Simulation summary

According to HSE06//r²SCAN+rVV10, fluorinated cubic bixbyite Y2O3(111) (initial bridging F density 3.1 nm⁻²) at an adsorbed HF coverage of 3.1 nm⁻² (1.94 nm² cell) (remark: a rebuilt layer, which a real surface needn't reach) has a shift of the vacuum level from the unmodified surface (against the potential deep in the slab) of -1.13 eV.